Simulation summary

Cu3Ge2Sb5 in P3 / r2SCAN+rVV10 / density ρ 6.58 g/cm3 / energy above the lowest-energy combination of other phases 144 meV per atom / cohesive energy 3.31 eV atom⁻¹ / DOS at EF 0.37 per eV per atom
zincblende nickel monocarbide / r2SCAN+rVV10 / density ρ 5.91 g/cm3 / energy above the lowest-energy combination of other phases 919 meV per atom / cohesive energy 5.39 eV atom⁻¹ / DOS at EF 0.49 per eV per atom
zinc aluminum sulfide in P21, no. 4 / r²SCAN / density ρ 2.36 g/cm3 / energy above the lowest-energy combination of other phases 128 meV per atom / cohesive energy 4.00 eV atom⁻¹ [experimental value: ZnAl2S4 (wurtzite, P63mc): density 2.63 g/cm³ (prepared at 1100 C, pycnometry)]
GaSi3 in C2/m, no. 12 / r²SCAN / density ρ 3.17 g/cm3 / energy above the lowest-energy combination of other phases 30 meV per atom / cohesive energy 4.18 eV atom⁻¹ / DOS at EF 0.10 per eV per atom
GaZnPO in Pna21, no. 33 / r2SCAN+rVV10 / density ρ 4.92 g/cm3 / energy above the lowest-energy combination of other phases 142 meV per atom / cohesive energy 3.75 eV atom⁻¹
V3Se5 in C2/m, no. 12 / r2SCAN+rVV10 / density ρ 5.67 g/cm3 / energy above the lowest-energy combination of other phases 5 meV per atom / DOS at EF 0.22 per eV per atom
Ti4GaN3 in P63/mmc, no. 194 / r²SCAN / density ρ 5.64 g/cm3 / energy above the lowest-energy combination of other phases -19 meV per atom / cohesive energy 6.15 eV atom⁻¹ / DOS at EF 0.17 per eV per atom
Ti3MgO4 in P-1, no. 2 / r2SCAN+U / density ρ 4.50 g/cm3 / energy above the lowest-energy combination of other phases 48 meV per atom
yttrium oxytelluride in P63/mmc, no. 194 / r2SCAN+rVV10 / density ρ 5.95 g/cm3 / cohesive energy 6.60 eV atom⁻¹
orpiment (arsenious sulfide) / r2SCAN+rVV10 / density ρ 3.46 g/cm3 / energy above the lowest-energy combination of other phases -27 meV per atom / cohesive energy 3.24 eV atom⁻¹ [experimental value: density 3.49 g/cm³ (orpiment, specific gravity); As2S3 (phase not stated): cohesive energy 3.32 eV per atom (heats of formation)]
Rh3CrO6 in P21/c, no. 14 / r2SCAN+U / density ρ 7.47 g/cm3 / energy above the lowest-energy combination of other phases 3 meV per atom
Cd2HgTeSe2 in Imm2, no. 44 / r²SCAN / density ρ 6.33 g/cm3 / energy above the lowest-energy combination of other phases 36 meV per atom
Be2BO6N in P1, no. 1 / r2SCAN+rVV10 / density ρ 2.18 g/cm3 / energy above the lowest-energy combination of other phases -24 meV per atom / cohesive energy 5.57 eV atom⁻¹
HfMg3O5 in Cmcm, no. 63 / r²SCAN / density ρ 6.17 g/cm3 / energy above the lowest-energy combination of other phases 75 meV per atom / cohesive energy 6.03 eV atom⁻¹
copper aluminium disulphide in P-42m, no. 111 / r²SCAN / density ρ 3.15 g/cm3 / energy above the lowest-energy combination of other phases 148 meV per atom / cohesive energy 4.17 eV atom⁻¹ [experimental value: CuAlS2 (chalcopyrite, I-42d): density 3.47 g/cm³]
Ta3AlN6 in Cm, no. 8 / r²SCAN / density ρ 8.44 g/cm3 / energy above the lowest-energy combination of other phases 140 meV per atom / cohesive energy 6.82 eV atom⁻¹